Calculated properties

crystal & symmetry & system & experiment & functional & remark & result \\
\hline
P (phosphorus) & - & point defect Sb_P in a sheet, under +0.8% of biaxial strain in its plane, 6.25% Sb & - & r²SCAN & doubtful & ionisation energy 5.05 eV \\
corundum-type indium oxide & - & (0001) surface, 9.7 Å film & - & PBE+D3 & doubtful: it includes the strain energy of another functional's geometry & surface formation energy 1.42 J m⁻² \\
Cs3OI & P63/mmc & - & - & PBE+D3 & - & CBM effective mass 0.34 m_0 \\
Au6Mo3Pt6W & I4mm & - & - & GGA-PBE & - & formation energy 0.23 eV per atom \\
As2CSc2Sr2 & P-6m2 & neutral point defect Vac_Sr, 28-atom cell & - & GGA-PBEsol & - & mean density of states in a window of roughly ±0.4 eV centred on E_F 0.415 states/eV per atom \\
CGa2O & P3m1 & point defect N_C, 1 in 9 & - & GGA-PBEsol & - & energy of substitution -2.26 eV \\
AlGaN2 & Pca21 & - & - & PET-OMAD-S (machine-learned potential) & - & volume per atom 10.9 A^3/atom \\
TaNbTe8 & P422 & - & - & GGA-PBE & - & lattice parameter along the a axis 6.630 Å; cell length c 6.952 Å; theoretical density 7.035 g/cm³; average nearest-neighbor distance 2.904 Å; shortest interatomic distance d_min 2.904 Å \\
Au2Mn & I4/mmm & (1 1 0) surface, 11.8 Å film & - & GGA-PBE & - & magnetic moment per atom 1.39 μB/atom \\
wurtzite mercury telluride & P63mc & (10-10) surface, 12.0 Å film & HgTe (F-43m): ionisation energy 5.5 eV (photoelectric threshold) & GGA-PBEsol & - & ionisation energy 4.88 eV \\
BrIK2 & P4/mmm & (1 1 0) surface, 8.9 Å film & - & GGA-PBE & - & electron affinity (EA) 1.95 eV \\
KMgP & Cmme & point defect Ca_K, under -4.5% of biaxial strain in the (110) plane (on the ordered crystal's own axes), 1 in 8 & - & GGA-PBE & doubtful & net μ_spin per cell 0.000 μB; largest atomic spin magnetic moment 0.000 μB \\